Task: estimate the r2SCAN meta-GGA result for GaAlInScN4 in P2/m, monoclinic.
Answer: calculated band gap 1.40 eV